{"formula": "CdPt4Sc2Zn", "sg": "Cmmm", "xc": "rSCAN", "remark": "doubtful: it includes the strain energy of another functional's geometry", "energy of formation [eV/atom]": -0.98}
{"formula": "Sb2SeY3", "sg": "P-3m1", "xc": "PBEsol", "energy of formation [eV/atom]": -1.43}